Calculated properties

crystal & symmetry & system & method & remark & substitution energy [eV] \\
\hline
hexagonal perovskite barium nickel trioxide & - & Cu at the Ni position, 1-in-6 replacement & GGA-PBEsol & - & 2.2 \\
ZrNbO4F & P222_1, orthorhombic & S at the O position (next to 1 Nb), 1-in-16 replacement & LDA & doubtful: it includes the strain energy of another functional's geometry & 3.7 \\
AsS2 & P21 & Co substituting for S (site 3 of 8), 1 in 16 & PET-OMat-S (machine-learned potential) & doubtful: it includes the strain energy of another functional's geometry & 1.3 \\
titanium monosulphide (TiS) & P6_3/mmc, hexagonal & Cu at the Ti position, 1-in-18 replacement & GGA-PBEsol & - & 3.0 \\